Task: estimate the rev-vdW-DF2 result for iridium replacing one host atom in the outermost plane of the molybdenum (100) surface.
Answer: vertical position of Ir above the clean surface's outermost atoms -0.12 Å, Ir off-centering distance 0.25 Å, minimum Ir–Mo interatomic distance 2.63 Å, Bader charge on Ir -1.03 e and maximum displacement of the host atoms 0.30 Å

Task: estimate the rev-vdW-DF2 result for Cu(110) with one Cu atom 2.5 Å below the surface replaced by Ir.
Answer: vertical position of Ir above the clean surface's outermost atoms -2.43 Å, Ir off-centering distance 0.04 Å, minimum Ir–Cu interatomic distance 2.52 Å, Bader charge on Ir -0.55 e and maximum displacement of the host atoms 0.09 Å

Q: What does rev-vdW-DF2 give for the Ir_Si defect 0.6 Å beneath the Ni-terminated (100) surface of δ-Ni<sub>2</sub>Si (axes b < a < c)?
A: The vertical position of Ir above the clean surface's outermost atoms is -1.21 Å, the Ir off-centering distance is 0.61 Å, the minimum Ir–Ni interatomic distance is 2.41 Å, the minimum Ir–Si interatomic distance is 2.52 Å, the Bader charge on Ir is -0.54 e and the maximum displacement of the host atoms is 0.41 Å.